{"formula": "gas-phase ion-pair formation e⁻ + 4-MeOC6H4NH2 → C6H6N⁺ (SMILES Nc1cc[c]cc1) + OCH3⁻ + e⁻", "case": "parent molecule: 4-methoxyaniline", "xc": "ωB97M-V//ωB97X-D3(BJ)", "remark": "not checked against measurements", "thermodynamic energy threshold E_thr at 0 K [eV]": 10.38}
{"formula": "BCl⁻ + AsH3⁺ ion-pair channel of gas-phase BCl(AsH3) under electron impact", "xc": "r2SCAN-D4//ωB97X-D3(BJ)", "remark": "not checked against measurements; the neutral has a lower form", "thermodynamic energy threshold E_thr at 0 K [eV]": 9.60}
{"formula": "gas-phase ion-pair formation e⁻ + Si(NMe2)3(OH) → Si(NMe2)3⁺ + OH⁻ + e⁻", "xc": "ωB97M-V//ωB97X-D3(BJ)", "remark": "not checked against measurements", "thermodynamic energy threshold E_thr at 0 K [eV]": 8.87}
{"formula": "gas-phase dissociative electron attachment e⁻ + Hf(NH2)(NMe2)3 → Hf(NMe2)3 + NH2⁻", "xc": "r2SCAN-D4//ωB97X-D3(BJ)", "remark": "not checked against measurements", "thermodynamic energy threshold E_thr at 0 K [eV]": 3.87}
{"formula": "gas-phase dissociative electron attachment e⁻ + BMe2Br → BMeBr⁻ + CH3", "xc": "r2SCAN-D4//ωB97X-D3(BJ)", "remark": "not checked against measurements", "thermodynamic energy threshold E_thr at 0 K [eV]": 3.58}
{"formula": "the gas-phase dissociative ionization e⁻ + Ru(MeCp)H → Ru(MeCp) + H⁺ + 2 e⁻", "xc": "B2GP-PLYP-D3(BJ)//ωB97X-D3(BJ)", "remark": "not checked against measurements", "thermodynamic energy threshold E_thr at 0 K [eV]": 16.78}
{"formula": "dissociative electron capture by Mg(SiH3)2 in the gas phase giving Mg(SiH3) + SiH3⁻", "xc": "CCSD(T)//ωB97X-D3(BJ)", "remark": "not checked against measurements", "thermodynamic energy threshold E_thr at 0 K [eV]": 1.17}
{"formula": "gas-phase ion-pair formation e⁻ + Ru(CO)4(thf) → Ru(CO)4⁻ + THF⁺ + e⁻", "case": "thf: tetrahydrofuran", "xc": "ωB97M-V//ωB97X-D3(BJ)", "remark": "not checked against measurements", "thermodynamic energy threshold E_thr at 0 K [eV]": 8.18}
{"formula": "process BaS(g) + e⁻ → Ba(g) + S⁺(g) + 2e⁻", "xc": "PBE0-D3(BJ)//ωB97X-D3(BJ)", "remark": "not checked against measurements", "thermodynamic energy threshold E_thr at 0 K [eV]": 15.02}
{"formula": "gas-phase dissociative electron attachment e⁻ + AlCl2(OtBu) → AlCl(OtBu)⁻ + Cl", "xc": "PBE0-D3(BJ)//ωB97X-D3(BJ)", "remark": "not checked against measurements", "thermodynamic energy threshold E_thr at 0 K [eV]": 3.07}
{"formula": "the gas-phase ion-pair formation e⁻ + MnBr(CO) → MnBr⁻ + CO⁺ + e⁻", "xc": "PBE0-D3(BJ)//ωB97X-D3(BJ)", "remark": "not checked against measurements", "thermodynamic energy threshold E_thr at 0 K [eV]": 13.44}
{"formula": "gas-phase dissociative ionization e⁻ + Hdmap → dmap⁺ (rearranged) + H + 2 e⁻", "case": "parent molecule: 1-dimethylamino-2-propanol, dmap: 1-dimethylamino-2-propoxyl radical", "xc": "r2SCAN-D4//ωB97X-D3(BJ)", "thermodynamic energy threshold E_thr at 0 K [eV]": 9.19}